Calculated properties

formula  symmetry  case  method  remark  substitutional energy [eV]
Ru$_{5}$Ir  R32, No. 155  Cu substitutional on Ir, 1 out of 4  LAK  doubtful: it includes the strain energy of another functional's geometry  1.21
ordered Si$_{2.5}$Ge$_{0.5}$N$_{4}$  Cc, No. 9  C substitutional on N (site 8 of 8), 1 out of 16  MACE-MPA-0 (machine-learned potential)  -  2.71
HgCdSTe  P$\bar{4}$m2, No. 115  P substitutional on S, 1 out of 8  revPBE+D3(BJ)  doubtful: it includes the strain energy of another functional's geometry  1.72
ordered Ge$_{0.5}$Si$_{0.5}$C  R3m, No. 160  Ga substitutional on Si, 1 out of 7  SCAN  doubtful: it includes the strain energy of another functional's geometry  0.79
PbCdSSe  P3m1, No. 156  Bi substitutional on Cd, 1 out of 9  LDA  doubtful: it includes the strain energy of another functional's geometry  0.83
zinc-blende GaP  -  Ge substitutional on Ga, 1 out of 16  rSCAN  doubtful: it includes the strain energy of another functional's geometry  2.05
ordered InSe$_{0.5}$S$_{0.5}$  R3m, No. 160  I substitutional on Se, 1 out of 7  r²SCAN+rVV10  doubtful: it includes the strain energy of another functional's geometry  1.16
GaAl$_{2}$Sb$_{3}$  P3m1, No. 156  Si substitutional on Sb (next to 1 Al and 3 Ga), 1 out of 12  r2SCAN  -  1.16
KPd$_{2}$O$_{3}$  R$\bar{3}$m, No. 166  Sr substitutional on K, 1 out of 8  r2SCAN  -  -1.85
YCoGa5  P4/mmm  Ni substituting for Co, 1 in 4  PBE  -  -0.03
MoVS4  P-6m2  Sb substituting for Mo, 1 in 4  vdW-DF  doubtful: it includes the strain energy of another functional's geometry  5.53
TaNb3AsP3  Cm  Ge substituting for P (site 3 of 3), 1 in 9  r2SCAN  -  1.91
Co$_{3}$Pd  Pmm2, No. 25  Ag substitutional on Pd, 1 out of 8  r2SCAN  doubtful: it includes the strain energy of another functional's geometry  1.17
andalusite (Al$_{2}$SiO$_{5}$)  -  Zn substitutional on Al (5-fold site), 1 out of 8  PBE  -  6.06
R8 Ge  R-3  B substituting for Ge (site 2 of 2), 1 in 32  PBEsol  -  1.10
ordered Si$_{0.625}$Ge$_{0.375}$  P$\bar{4}$3m, No. 215  As substitutional on Si (next to 4 Si), 1 out of 40  PET-OMat-S (machine-learned potential)  -  0.23
ordered Ta$_{0.75}$Nb$_{0.25}$  Fm$\bar{3}$m, No. 225  Li substitutional on Ta (next to 4 Nb and 4 Ta), 1 out of 24  PBEsol  -  1.49
HfSSe  P21/m  Te substituting for S, 1 in 8  LDA  doubtful: it includes the strain energy of another functional's geometry  1.64
VSe$_{2}$  P$\bar{3}$m1, No. 164  As substitutional on Se, 1 out of 18  PBE+D3(BJ)  -  0.97
NaAlGe  P4/nmm, No. 129  Sn substitutional on Ge, 1 out of 8  LDA  doubtful: it includes the strain energy of another functional's geometry  0.29
ordered Sn$_{0.0625}$Ge$_{0.8125}$Si$_{0.125}$  P3m1, No. 156  P substitutional on Ge (site 8 of 13), 1 out of 39  PET-OMat-S (machine-learned potential)  -  -0.38
rock-salt SnTe  Fm$\bar{3}$m, No. 225  Cu substitutional on Sn, 1 out of 16  PBEsol  doubtful  0.87
CaBe$_{2}$Ge$_{2}$  Cmme, No. 67  Ga substitutional on Ge (5-fold site), 1 out of 12  PET-OMAD-S (machine-learned potential)  -  0.62
ullmannite-type PdSbS  -  Pb substitutional on Sb, 1 out of 8  PBE  -  0.19